Simulation summary

amorphous In-Ga-Zn-O (In:Ga:Zn = 1:3:6), Zn atom (bonded to 4 O; 3.23 Å from the defect) at interstitial H (charge -1; as H on metal; nearest metals Zn at 1.6 Å, Zn at 1.7 Å, Zn at 2.8 Å, Zn at 2.8 Å and Ga at 2.9 Å) by DFT (r2SCAN) (remark: not checked against measurements; a learned potential made the glass; usually not the lowest form at this charge; includes a lasting rearrangement of the glass; without the cell's charged background, about 0.2 eV higher per unit of positive charge; with the core hole its sign may differ) -> initial-state Zn 1s binding-energy shift (relative to its element's mean in the defect-free film) 0.17 eV, initial-state Zn 1s binding-energy shift (relative to the same atom without the defect) -0.08 eV
a-Ga-Zn-O (cation ratio Ga:Zn = 1:5), Zn atom (bonded to 4 O; 3.77 Å from the defect) at interstitial H (charge +1; as a hydroxyl; nearest metals Zn at 2.5 Å, Ga at 2.5 Å, Zn at 2.5 Å, Zn at 2.6 Å and Zn at 2.7 Å) by DFT (r2SCAN) (remark: not checked against measurements; a learned potential made the glass; without the cell's charged background, about 0.2 eV higher per unit of positive charge; with the core hole its sign may differ) -> initial-state Zn 1s binding-energy shift (relative to its element's mean in the defect-free film) 0.28 eV, initial-state Zn 1s binding-energy shift (relative to the same atom without the defect) -0.01 eV
amorphous In-Ga-Zn-O (In:Ga:Zn = 3:1:1), Zn atom (bonded to 4 O; to 3 O without the defect; 3.68 Å from the defect) at an O vacancy holding two H (charge 0; as two H on metals; the missing O was bonded to 3 In and 1 Zn; nearest metals In at 2.1 Å, In at 2.1 Å, Zn at 2.3 Å, In at 2.5 Å and Zn at 2.9 Å) by DFT (r2SCAN) (remark: not checked against measurements; a learned potential made the glass; with the core hole its sign may differ) -> initial-state Zn 1s binding-energy shift (relative to its element's mean in the defect-free film) 0.32 eV, initial-state Zn 1s binding-energy shift (relative to the same atom without the defect) -0.32 eV
amorphous In-Ga-Zn-O (In:Ga:Zn = 5:1:3), Zn atom (bonded to 4 O; 3.37 Å from the defect) at interstitial H (charge -1; as H on metal; nearest metals In at 1.8 Å, In at 1.9 Å, Zn at 2.7 Å, Zn at 3.4 Å and In at 3.4 Å) by DFT (r2SCAN) (remark: not checked against measurements; a learned potential made the glass; usually not the lowest form at this charge; includes a lasting rearrangement of the glass; without the cell's charged background, about 0.2 eV higher per unit of positive charge; with the core hole its sign may differ) -> initial-state Zn 1s binding-energy shift (relative to its element's mean in the defect-free film) 0.03 eV, initial-state Zn 1s binding-energy shift (relative to the same atom without the defect) -0.39 eV
a-Ga-Zn-O (cation ratio Ga:Zn = 1:2), Zn atom (bonded to 4 O; 3.80 Å from the defect) at an O vacancy (charge 0; the missing O was bonded to 1 Ga and 2 Zn; nearest metals Zn at 1.3 Å, Ga at 1.6 Å, Zn at 1.7 Å, Zn at 3.4 Å and Ga at 3.5 Å) by DFT (r2SCAN) (remark: not checked against measurements; a learned potential made the glass; with the core hole its sign may differ) -> initial-state Zn 1s binding-energy shift (relative to its element's mean in the defect-free film) -0.30 eV, initial-state Zn 1s binding-energy shift (relative to the same atom without the defect) -0.10 eV
amorphous In-Ga-Zn-O (In:Ga:Zn = 1:4:1), Zn atom (bonded to 4 O; 2.44 Å from the defect) at interstitial H (charge +1; as a hydroxyl; nearest metals Ga at 2.4 Å, Ga at 2.4 Å, Zn at 2.4 Å, Ga at 2.8 Å and Zn at 3.1 Å) by DFT (r2SCAN) (remark: not checked against measurements; a learned potential made the glass; without the cell's charged background, about 0.2 eV higher per unit of positive charge; with the core hole its sign may differ) -> initial-state Zn 1s binding-energy shift (relative to its element's mean in the defect-free film) 0.64 eV, initial-state Zn 1s binding-energy shift (relative to the same atom without the defect) 0.15 eV
a-In-Zn-O (cation ratio In:Zn = 1:2), Zn atom (bonded to 4 O; 4.00 Å from the defect) at interstitial H (charge -1; as a hydroxyl; nearest metals Zn at 2.2 Å, Zn at 2.5 Å, Zn at 2.6 Å, In at 2.8 Å and In at 2.9 Å) by DFT (r2SCAN) (remark: not checked against measurements; a learned potential made the glass; it may ionize in a larger cell; metals trap two of the electrons, and in HSE06 such forms are almost never as stable as charge +1; without the cell's charged background, about 0.2 eV higher per unit of positive charge; with the core hole its sign may differ) -> initial-state Zn 1s binding-energy shift (relative to its element's mean in the defect-free film) 0.20 eV, initial-state Zn 1s binding-energy shift (relative to the same atom without the defect) -0.10 eV
underdense amorphous InGaZnO4 of density 5.24 g/cm³, Zn atom (bonded to 5 O; to 4 O without the defect; 3.78 Å from the defect) at an O vacancy holding one H (charge -1; as H on metal; the missing O was bonded to 2 In and 1 Zn; nearest metals In at 1.5 Å, In at 1.8 Å, Zn at 2.1 Å, Ga at 3.3 Å and Zn at 3.5 Å) by DFT (r2SCAN) (remark: not checked against measurements; a learned potential made the glass; it may ionize in a larger cell; metals trap two of the electrons, and in HSE06 such forms are almost never as stable as charge +1; without the cell's charged background, about 0.2 eV higher per unit of positive charge; with the core hole its sign may differ) -> initial-state Zn 1s binding-energy shift (relative to its element's mean in the defect-free film) 0.26 eV, initial-state Zn 1s binding-energy shift (relative to the same atom without the defect) 0.10 eV